{"formula": "ScAl", "sg": "Pm3̄m", "case": "free-standing (110) nanofilm (thickness 1.43 nm), 6-layer slab", "xc": "PBEsol on rescaled r2SCAN geometries", "remark": "not checked against measurements", "excess energy with respect to bulk at 0 K [eV/atom]": 0.236, "energy relative to bulk, normalised to the nominal surface area (T = 0 K) [J m⁻²]": 1.44}
{"formula": "HfSi2", "sg": "Cmcm", "case": "free-standing 0.92 nm diameter [100] nanowire, 15 atoms per repeat, as Hf5Si10", "xc": "RPBE on rescaled r2SCAN geometries", "remark": "not checked against measurements; partly reconstructed from the ideal cut", "excess energy with respect to bulk at 0 K [eV/atom]": 0.718, "energy relative to bulk, normalised to the nominal surface area (T = 0 K) [J m⁻²]": 1.60}
{"formula": "Pd₂Al₃", "sg": "P3̄m1", "case": "freestanding [0001]-oriented nanowire, 0.82 nm in diameter,, Al₁₀Pd₇ per period, 17 atoms in total", "xc": "r2SCAN meta-GGA", "remark": "not checked against measurements", "excess energy with respect to bulk at 0 K with metallic palladium as the reference for surplus atoms [eV/atom]": 0.776, "excess energy per unit nominal surface area at 0 K with metallic palladium as the reference for surplus atoms [J m⁻²]": 1.60}